- CuAl2 (space group I4/mcm), Sn-on-Cu substitution (Sn_Cu): RPBE (remark: not checked against measurements) relative formation energy of Sn (most stable site = 0) under extreme Cu-rich conditions, at which a native defect forms at no energy cost 1.77 eV, relative formation energy of Sn (most stable site = 0) under extreme Al-rich conditions, at which a native defect forms at no energy cost 0.63 eV, defect formation energy relative to the lowest-energy Sn site, with chemical potentials halfway between their extremes 1.20 eV